Calculated properties

| compound | space group | case | functional | average displacement of first-nearest-neighbor atoms away from the defect site [Å] | maximum host-atom displacement Δr<sub>max</sub> [Å] |
|---|---|---|---|---|---|
| TiNbCo<sub>4</sub> | F-43m, #216 | Nb<sub>Co</sub><sup>0</sup> defect, 24-atom simulation cell | DFT (PBEsol) | 0.040 | 0.119 |